Calculations on an O vacancy with added 2 H near the interface of amorphous HfO2 on amorphous In3GaZn2O8 (0.5 Å into the amorphous In3GaZn2O8 from interface 2) with HISS (remark: one site in one model; shallow levels aren't counted; the passivant doesn't stay bonded at the defect; the defect moves or rebonds away from this site; its depth differs with its charge) yield a stable charge with the Fermi level at the VBM of amorphous In3GaZn2O8 of 4 e and a stable charge with the Fermi level at the CBM of amorphous In3GaZn2O8 of 2 e.